First-principles data

According to MS-PBEl, the (101) surface of Ca4InSb in P4/mmm (8.6 Å film) has a calculated bandgap energy of 0.18 eV.

According to LDA, the (110) surface of PbBiO2Cl in #63 (t_film = 5.1 Å) has an ionization energy of 5.81 eV.

According to vdW-DF-cx, the (100) surface of Ta2Nb in I4/mmm (11.5 Å film) has a density of states within about 0.2 eV of the Fermi energy of 1.168 states/eV per atom.

According to HSE06, a neutral helium interstitial in V2O5 in #9 (supercell of 28 atoms) (remark: doubtful: the cells may differ in a second way, such as a distortion that only some of them made, so their differences needn't come from the stated change) has a calculated maximum gap around the Fermi energy of 2.860 eV and a calculated E_gap (HOMO-LUMO) of 2.860 eV. As measured, V2O5 (phase not stated) has an optical gap of 2.2 eV (undoped).